First-principles data

Compound, Symmetry, System, Functional, Remark, ¹⁷⁷Hf isotropic hyperfine parameter a_iso [MHz], ¹⁷⁷Hf anisotropic hyperfine parameter b (A∥ = a + 2b) [MHz]
monoclinic HfO2, P21/c, "S on O's site next to a vacancy of O, charge -1, spin 1/2, on the O site with 3 Hf at a mean 2.08 Å and the O site with 3 Hf at a mean 2.08 Å, about C1 symmetry, nucleus: Hf with 7 O at 2.05 to 2.24 Å, 3.49 Å from the atom with the most spin", PBEsol on HSE06 geometries, "hardly checked against measurements for such a metal; this charge is never the stable one; the orbital term is left out, and may be large; the isotropic part lacks core polarization", 11.2, -0.40